At the ωB97M-V//PBE0-D3(BJ) level, the gas-phase reaction SiH3(SH) → SiH2 + H2S (remark: not checked against measurements; the saddle lies below the separated products) shows an activation enthalpy at 298 K (one step) of 263.2 kJ/mol, a Gibbs energy of activation at 298 K and 1 bar (one step) of 260 kJ/mol, a Gibbs energy of activation at 500 K and 1 bar (one step) of 259 kJ/mol and a Gibbs energy of activation at 700 K and 1 bar (one step) of 257 kJ/mol. According to CCSD(T)//ωB97X-D3(BJ), the gas-phase electron-impact dissociative ionization CH<sub>2</sub>(SiCl<sub>3</sub>)<sub>2</sub> + e⁻ → SiCl<sub>3</sub>CH<sub>2</sub>SiCl<sub>2</sub>⁺ (rearranged) + Cl + 2e⁻ (parent molecule: bis(trichlorosilyl)methane) (remark: not checked against measurements) has a thermochemical threshold energy at 0 K of 11.48 eV. At the r2SCAN+rVV10 level, EtCOOH adsorbed on fluorinated monoclinic HfO2(-111), with 18.3 F per nm² (coverage 0.76 per nm², intact) (remark: the surface is metastable, as it has a lower form; a bond of the surface opens) shows a net Bader charge on the adsorbate of 0.10 e and a vacuum level shift on adsorption of -0.76 eV. According to RPBE on rescaled r2SCAN geometries, a suspended 0.83 nm diameter [100]-oriented nanowire of titanium nitride (Fm-3m) (24 atoms per repeat, as Ti12N12) (remark: this method missed its lab check on elements' work functions) has a work function of 2.64 eV. At the r2SCAN level, the Σ5 [001](210) symmetrical tilt boundary in face-centered cubic rhodium shows a shortest Rh-Rh distance of 2.37 Å. According to LDA on r2SCAN+rVV10 geometries, the 180° ferroelectric domain wall parallel to (010) in the polar orthorhombic (Pca2_1) phase of Zr<sub>0.964</sub>Si<sub>0.036</sub>O<sub>2</sub> (with the tetragonal pattern reversed and the polar layers in register, which is locally Pbca, one random arrangement of 168 sites) (remark: not checked against measurements; a lower form on the path isn't counted) has a wall energy of -13 mJ/m². At the rev-vdW-DF2 level, the reaction Al(CH2CHCH2)Cl2* → Al(CH2CHCH2)Cl* + Cl* on Al/Ni-terminated NiAl(110) (remark: this method puts whole depositions too far uphill) shows a reaction energy (each species adsorbed separately) of 0.33 eV. At the HSE06-D3(BJ)//r2SCAN+rVV10 level, the reaction [C5H5N]H* + Hf(NMe2)4 → [C5H5N]Hf(NMe2)3* + HNMe2 (Hf(NMe2)4 = tetrakis(dimethylamido)hafnium) at a full inhibitor layer of pyridine (bound by pyridine + H* → C5H6N*; 1.4 per nm²), less one molecule per cell, on amorphous TiO<sub>2</sub> with 4.1 OH/nm² (1.46 nm² cell) (remark: not checked against measurements; a higher saddle may lie on the way; from a constrained structure, not a true saddle; one patch of a glass that a learned potential made) shows a transition-state energy (relative to the separated reactants) of -1.14 eV and an activation barrier (from the adsorbed state) of 1.24 eV.